compound; case; theory; remark; result
bare monoclinic HfO2(-111); C atom (bonded to 3 H and C) of intact adsorbed Pt(MeCp)Me3, coverage 0.76 per nm²; r2SCAN ΔSCF on r2SCAN+rVV10 geometries; its lab check passed, but had no case like this; C 1s binding energy (referenced to the vacuum level of the adsorbate-free surface, calibrated to one measured line) 290.34 eV
Ru(chd)(CO)3 adsorbed on Al/Ru-terminated RuAl(110); chd: 1,3-cyclohexadiene; detailed balance with unit sticking on optB88-vdW//rev-vdW-DF2; the same calculation in rev-vdW-DF2 missed its lab check on binding energies; "log10 k_des(200 °C) in s⁻¹ -17.0; log10 k_des(300 °C) in s⁻¹ -10.4; log10 k_des(400 °C) in s⁻¹ -5.9"